Relaxed structures from a DFT study of Ga on As's site near the interface of Al2O3 on cation-terminated In0.5Ga0.5As(001)

They can include metastable forms and reference structures, such as a clean host or a free molecule. Learned potentials proposed many of the starting structures, and made any amorphous part.

A periodic cell (Al116As95Ga57H4In56O196, charge -1, net moment 1 μB), relaxed in HSE06:
524
Lattice="11.849 11.7451 0 -11.849 11.7451 0 0.4268 0.5867 31.418" pbc="T T T"
In -5.33 5.67 0.036
In -5.302 17.377 0.005
Ga -2.765 3.139 0.078
O 7.873 10.578 0.138
In -11.333 11.843 0.087
In 0.51 11.842 0.112
O -3.986 10.689 0.171
Ga 2.698 15.053 0.236
Ga 2.687 3.318 0.254
In -0.458 6.666 0.29
In -0.464 18.345 0.284
In -5.824 11.977 0.4
In 6.144 11.791 0.47
Ga -8.928 9.144 0.851
Ga 2.94 9.158 0.863
Ga 8.965 9.256 0.855
Ga -2.882 9.352 0.856
As 4.403 4.747 1.508
As 4.411 16.5 1.529
Ga -4.06 13.486 1.648
As -1.612 16.434 1.625
As -1.585 4.722 1.651
As 7.661 13.544 1.66
As -4.294 7.492 1.755
As 1.562 7.457 1.83
As -10.138 13.401 1.842
As 1.712 13.429 1.843
As -4.303 19.184 1.768
As 1.548 19.19 1.811
As -1.267 10.787 1.931
As 10.563 10.755 1.882
As -7.418 10.609 1.985
As 4.449 10.62 2.032
In -5.959 14.876 2.997
In 0.061 3.216 3.1
In 0.039 14.984 3.1
In 5.948 15.014 3.074
Ga 3.123 6.062 3.191
Ga 9.041 12.095 3.227
Ga -2.926 17.773 3.244
Ga 3.114 17.835 3.203
Ga -2.944 6.087 3.25
In 6.024 8.943 3.288
In -5.828 8.995 3.28
In 0.11 9.102 3.315
Ga -2.814 12.144 3.284
In 0.095 20.826 3.308
Ga -8.826 12.039 3.404
Ga 3.025 12.095 3.411
As 1.702 4.613 4.634
As 7.654 10.523 4.634
As -4.319 16.288 4.643
As 1.706 16.366 4.634
As -1.518 1.839 4.709
As -4.307 4.627 4.694
As -7.482 7.605 4.732
As -1.524 7.573 4.691
As 4.365 7.571 4.737
As -4.169 10.508 4.661
As -7.399 13.518 4.737
As 4.491 13.55 4.725
As -1.539 19.303 4.684
As -10.169 10.514 4.803
As 1.716 10.527 4.803
As -1.456 13.574 4.761
In 0.121 6.114 6.11
In 6.016 6.079 6.128
Ga 8.979 9.058 6.146
In -5.785 11.976 6.118
In 6.06 11.986 6.126
In 0.119 17.861 6.111
In 0.051 0.3 6.153
Ga -2.904 3.225 6.191
Ga 3.044 3.196 6.175
In -5.852 6.138 6.162
Ga -8.801 9.07 6.242
Ga -2.876 9.053 6.168
Ga 3.062 9.065 6.238
In 0.096 12.045 6.185
Ga -2.891 14.956 6.182
Ga 3.061 14.965 6.171
As 1.671 1.733 7.642
As -1.497 4.685 7.624
As 4.409 4.665 7.639
As -4.249 7.599 7.642
As 1.672 7.582 7.649
As 7.594 7.592 7.606
As -1.508 10.543 7.624
As 10.325 10.546 7.62
As -7.403 10.558 7.643
As 4.454 10.556 7.644
As -4.236 13.455 7.644
As 7.61 13.461 7.648
As -1.5 16.432 7.621
As 4.413 16.426 7.649
As 1.713 13.49 7.654
As 1.667 19.327 7.653
In 0.075 3.2 9.104
Ga -2.862 6.145 9.093
Ga 3.054 6.127 9.101
In -5.839 9.073 9.113
In 0.069 9.071 9.09
In 6.018 9.059 9.101
Ga -8.795 12.013 9.096
Ga -2.866 11.997 9.107
Ga 3.073 12.018 9.107
Ga 8.979 11.997 9.113
In -5.834 14.939 9.089
In 0.082 14.949 9.094
In 6.014 14.949 9.097
Ga -2.861 17.897 9.078
Ga 3.048 17.879 9.111
In 0.063 20.82 9.085
As -10.19 10.545 10.549
As 1.668 10.546 10.548
As -4.23 16.431 10.548
As -4.228 4.683 10.562
As 1.664 4.691 10.567
As -1.5 7.593 10.584
As 4.428 7.577 10.575
As -4.232 10.527 10.581
As 7.614 10.521 10.578
As -7.436 13.49 10.569
As -1.495 13.468 10.579
As 4.426 13.493 10.581
As 10.347 13.466 10.588
As 1.663 16.437 10.571
As -1.505 19.342 10.579
As 4.426 19.326 10.582
Ga -2.858 3.227 12.024
Ga 3.035 3.227 12.004
Ga -2.883 9.04 12.04
Ga 3.012 9.043 11.977
Ga 8.966 9.04 12.041
In -5.8 12.047 12.018
In 6.056 12.043 12.024
Ga -2.856 14.976 12.012
Ga 3.037 14.975 12.008
Ga 3.008 20.79 11.98
In -5.797 6.145 12.069
In 0.098 6.147 12.08
In 6.052 6.141 12.064
In 0.094 12 12.062
In 11.941 11.999 12.068
In 0.095 17.896 12.077
As -7.449 10.518 13.364
As 4.402 10.515 13.364
As 1.655 1.814 13.49
As -1.483 4.653 13.547
As 4.421 4.663 13.488
As -1.527 10.497 13.5
As 10.32 10.496 13.504
As 7.628 13.549 13.498
As -4.222 13.553 13.488
As 1.658 13.558 13.488
As -1.485 16.399 13.543
As 4.423 16.41 13.492
As -4.195 7.582 13.584
As 1.67 7.643 13.555
As -4.197 19.325 13.581
As 1.667 19.389 13.556
Ga -8.771 12.021 14.769
Ga 3.08 12.02 14.767
Ga 3.059 6.123 14.944
In -5.859 9.143 14.885
In 5.99 9.14 14.886
Ga -2.859 12.042 14.896
Ga 8.992 12.04 14.904
Ga 3.06 17.87 14.944
In -5.872 14.947 14.996
In 5.978 14.947 15
In 0.088 3.228 15.091
Ga -2.822 6.07 15.077
In -0.034 9.004 15.054
In 0.089 14.975 15.085
Ga -2.823 17.814 15.074
In -0.034 20.75 15.057
As -10.252 10.712 16.225
As 1.598 10.711 16.222
As -4.4 10.77 16.309
As 7.449 10.766 16.311
As -7.331 13.234 16.338
As 4.521 13.23 16.338
As 4.506 7.575 16.381
As 4.508 19.322 16.382
As 1.762 4.71 16.495
As -1.475 13.356 16.484
As 10.373 13.355 16.492
As -4.208 16.293 16.529
As 7.642 16.293 16.532
As 1.766 16.453 16.492
As -1.451 7.452 16.679
As -1.451 19.195 16.678
Ga 2.904 9.063 17.414
Ga 2.904 20.807 17.414
Ga -3.089 9.117 17.494
Ga 8.762 9.114 17.497
Ga -8.772 14.664 17.64
Ga 3.083 14.664 17.64
In -5.43 6.454 17.8
In 6.417 6.453 17.797
In 0.417 0.516 18.014
In 0.419 12.264 18.006
Ga -2.975 14.577 18.004
Ga 8.872 14.577 18.011
O 1.538 8.01 18.165
O 1.54 19.752 18.163
In 0.499 6.202 18.309
In -5.752 12.15 18.283
In 6.099 12.146 18.284
In 0.499 17.945 18.3
O -4.462 8.168 18.392
O 7.388 8.164 18.392
O 1.627 2.136 18.595
O 1.632 13.88 18.591
O -3.992 13.248 18.925
O 7.855 13.248 18.933
H -2.21 3.72 19.032
O -7.506 15.089 18.953
O 4.351 15.089 18.953
H -2.205 15.465 19.024
O -9.005 10.023 19.093
O 2.844 10.027 19.092
O -3.078 10.166 19.115
O 8.771 10.164 19.118
O 3.383 6.026 19.521
O 3.396 17.775 19.521
Al 1.382 8.998 19.595
O -7.487 12.457 19.6
O 4.369 12.457 19.604
Al 1.384 20.736 19.596
O -6.093 10.268 19.674
O 5.756 10.264 19.675
O 0.736 4.635 19.769
Al 4.591 4.847 19.8
Al -4.605 9.306 19.757
Al 7.243 9.302 19.757
O -0.311 9.355 19.85
O 0.743 16.381 19.761
Al 4.6 16.592 19.8
O -5.771 17.587 19.786
O 6.09 17.583 19.791
O -0.18 11.78 19.925
O 11.662 11.784 19.933
O -0.307 21.102 19.852
Al 1.176 2.972 20.081
Al -1.633 10.647 20.123
Al 10.215 10.646 20.127
Al -7.781 10.8 20.145
Al 4.07 10.799 20.147
Al 1.181 14.716 20.076
O -0.039 6.968 20.465
O -0.03 18.716 20.464
Al -7.444 14.004 20.581
Al 4.41 14.004 20.582
Al -3.804 13.232 20.746
O -0.354 2.512 20.833
Al 8.041 13.234 20.755
O -0.349 14.255 20.826
O -5.544 13.963 20.893
O 6.307 13.97 20.906
Al 3.12 6.82 21.002
O 2.297 8.332 20.952
Al 3.129 18.564 21.004
O 2.302 20.074 20.952
O 2.626 2.945 21.096
O -2.243 12.242 21.103
O 9.6 12.241 21.114
O 2.632 14.69 21.089
O -4.625 8.217 21.192
O 7.223 8.214 21.191
Al 0.488 17.27 21.243
Al 0.478 5.526 21.251
Al -0.809 8.351 21.337
Al -0.804 20.095 21.338
Al -5.618 6.719 21.359
Al 6.223 6.719 21.356
O -2.231 9.542 21.399
O -7.066 15.776 21.381
O 4.783 15.779 21.384
O -2.227 21.279 21.398
O -3.244 14.849 21.494
O 8.601 14.852 21.506
Al -0.389 12.59 21.61
Al 11.453 12.593 21.62
O -8.628 10.636 21.794
O 3.222 10.634 21.797
O -4.465 11.943 21.915
O 7.379 11.947 21.927
Al -1.519 15.036 21.947
Al -5.107 15.439 21.905
Al 6.747 15.446 21.919
Al -1.522 3.293 21.954
O 2.142 5.672 21.994
O 4.578 6.936 21.98
O 2.15 17.413 21.989
O 4.585 18.678 21.984
O -0.867 4.921 22.24
O -7.507 12.949 22.17
O 4.344 12.952 22.172
O -0.857 16.664 22.228
O -4.884 17.189 22.344
Al 3.091 4.094 22.442
O -10.573 12.681 22.385
O 1.282 12.684 22.377
Al 3.102 15.839 22.436
O 6.96 17.195 22.363
O -1.92 7.401 22.466
Al -3.321 8.559 22.489
O 0.372 9.049 22.523
Al 2.187 9.263 22.468
O -1.916 19.141 22.466
Al -3.32 20.298 22.485
O 0.377 20.796 22.526
Al 2.194 21.006 22.467
Al -5.827 12.842 22.605
Al 6.021 12.848 22.617
Al -2.824 11.497 22.791
Al 9.018 11.502 22.803
Al -8.947 12.124 22.815
Al 2.905 12.123 22.812
O -0.939 11.437 22.99
O 10.903 11.438 23.002
O -0.813 2.336 23.266
O -0.808 14.086 23.263
O -5.281 14.441 23.346
O 6.561 14.448 23.362
Al -1.553 6.044 23.498
Al -1.531 17.783 23.49
O 1.627 3.758 23.61
O 2.911 8.11 23.626
O 8.584 9.964 23.65
O 1.643 15.499 23.603
O 2.926 19.857 23.624
O 4.178 4.769 23.695
O -3.26 9.971 23.653
O 4.192 16.509 23.7
Al 1.06 2.071 23.788
Al 3.824 6.57 23.802
O -4.207 7.703 23.828
O 7.634 7.689 23.824
Al -0.012 10.226 23.806
Al 1.061 13.817 23.778
Al 3.85 18.317 23.809
Al -0.005 21.976 23.808
O -2.954 12.897 23.946
O 8.885 12.905 23.958
Al -4.526 17.73 24.028
Al -4.569 6.012 24.058
O 1.817 10.332 24.061
O 1.827 22.082 24.058
O -2.861 16.924 24.233
O -2.882 5.2 24.255
O -5.632 12.21 24.366
O 6.215 12.215 24.38
O -9.024 13.046 24.353
O 2.83 13.03 24.355
O -0.06 18.111 24.437
O -0.083 6.369 24.451
Al -4.461 13.516 24.576
Al 7.38 13.525 24.596
Al 1.199 5.118 24.728
O 5.292 6.822 24.734
Al 1.224 16.864 24.719
O 5.331 18.581 24.721
Al -1.512 13.447 24.924
Al 10.335 13.451 24.926
Al 8.206 8.948 25.083
Al -3.642 8.958 25.089
Al 2.421 8.979 25.09
Al 2.437 20.729 25.084
O 0.265 1.468 25.236
O 2.641 5.957 25.241
O -0.801 9.571 25.23
O 0.271 13.2 25.222
Al -6.788 16.439 25.243
Al 5.064 16.383 25.244
O -5.026 16.549 25.233
O 6.818 16.538 25.25
O 2.664 17.704 25.239
O -0.79 21.318 25.232
O -5.461 9.564 25.389
O 6.385 9.556 25.383
O -2.338 19.324 25.535
O -2.353 7.588 25.564
Al -3.292 4.167 25.73
Al -0.431 7.781 25.713
Al -3.284 15.901 25.717
Al -0.413 19.526 25.698
O -1.586 3.386 25.808
O -1.572 15.126 25.806
Al -6.415 8.177 25.896
Al 5.419 8.175 25.883
Al -5.729 11.247 25.856
Al 6.127 11.237 25.862
Al -8.126 13.238 25.879
Al 3.734 13.205 25.878
O -3.964 14.275 26.018
O 7.874 14.278 26.047
O -7.211 14.81 25.962
O 4.654 14.77 25.965
O 1.264 8.326 26.212
O 3.747 8.763 26.206
O 1.277 20.07 26.199
O 3.759 20.51 26.202
O 1.051 4.324 26.313
O -2.068 12.271 26.302
O 9.78 12.267 26.299
O 1.078 16.056 26.296
O -7.235 11.84 26.528
O 4.62 11.812 26.536
O -3.229 9.731 26.678
O 8.621 9.717 26.67
Al -1.537 10.528 26.687
Al 10.316 10.523 26.69
Al 0.768 1.067 26.839
Al 0.787 12.791 26.817
O 4.529 5.393 26.897
O 4.551 17.106 26.888
Al 2.629 5.125 27.016
O 0.287 11.178 27.047
Al 2.648 16.858 27.016
Al -2.446 18.424 27.045
Al -0.403 3.686 27.111
O -0.703 6.593 27.072
Al -2.469 6.692 27.076
O -5.248 7.48 27.076
O 6.578 7.5 27.083
O 2.436 13.226 27.113
O -9.428 13.253 27.114
Al -0.373 15.411 27.095
O -0.684 18.331 27.05
O 0.279 22.94 27.06
O -4.864 12.077 27.202
O 6.99 12.066 27.215
O -3.137 16.837 27.234
O -3.13 5.087 27.268
Al -3.368 13.078 27.395
Al 8.487 13.064 27.391
Al 2.629 8.105 27.592
Al 2.632 19.847 27.582
Al -6.994 15.441 27.731
Al 4.872 15.414 27.738
O -0.27 2.082 27.879
O -0.243 13.806 27.857
O 1.932 6.473 27.982
Al -4.2 8.899 28.03
Al 7.648 8.867 28.018
O 1.944 18.209 27.968
Al 5.595 6.369 28.129
Al 5.617 18.093 28.118
O 3.109 3.831 28.205
O -1.007 9.477 28.198
O 3.125 15.557 28.2
O -0.999 21.219 28.199
Al -6.411 12.14 28.336
O 4.182 7.585 28.413
O -5.793 9.705 28.405
O 6.072 9.737 28.43
Al 5.453 12.108 28.359
Al 0.286 17.964 28.447
O -2.966 19.245 28.446
O 4.19 19.306 28.389
Al 0.273 6.234 28.466
O -2.98 7.525 28.478
O 4.939 13.841 28.466
O -6.927 13.866 28.456
O -3.207 14.478 28.509
O 8.725 14.456 28.525
O -5.617 16.414 28.478
O 6.256 16.384 28.482
Al 0.417 10.391 28.586
Al 0.407 22.157 28.602
O -0.074 4.517 28.701
O 2.004 9.526 28.682
Al -3.877 16.042 28.705
Al 7.994 16.004 28.732
O -0.044 16.246 28.675
O 2 21.28 28.667
Al -8.752 13.716 28.753
Al 3.116 13.688 28.751
O -2.561 12.144 28.875
O 9.274 12.11 28.862
O -8.118 11.919 29.13
O 3.75 11.896 29.134
Al -1.115 13.069 29.248
Al 10.663 13.114 29.257
Al -6.638 8.57 29.411
Al 5.22 8.589 29.425
Al -1.839 20.24 29.443
Al -1.855 8.535 29.463
O 8.465 9.543 29.484
O -3.392 9.595 29.502
O 6.2 7.144 29.75
O -0.395 7.231 29.69
O 0.009 11.717 29.725
O -0.382 18.953 29.673
O -0.036 23.495 29.729
O -5.657 7.123 29.75
Al -8.79 10.484 29.752
Al 3.055 10.481 29.768
Al -3.746 11.249 29.83
Al 8.103 11.191 29.794
O -5.34 12.025 29.809
O 6.542 12.042 29.844
O 1.726 2.127 29.905
O 1.768 13.857 29.914
Al 0.658 3.539 30.029
Al 0.69 15.269 30.006
O -3.537 4.776 30.449
O -3.511 16.588 30.389
O -0.878 14.392 30.498
O -0.947 2.68 30.558
O -7.653 9.376 30.568
O 4.209 9.39 30.588
H -7.712 14.952 30.706
H 4.181 14.994 30.696
O 1.511 4.631 31.084
O 1.534 16.377 31.057
O -1.419 8.849 31.185
O -9.682 10.77 31.235
O -1.413 20.545 31.172
O 2.184 10.781 31.26
Ga -2.395 15.348 31.403
